Simulation summary

Within r2SCAN, Ca2Pt2Al3Sn (Cm) is found to have a reflectance at a wavelength of 450 nm of 48 %, a reflectance at a wavelength of 550 nm of 48 %, a reflectance at a wavelength of 633 nm of 47 % and a reflectance at a wavelength of 650 nm of 48 %.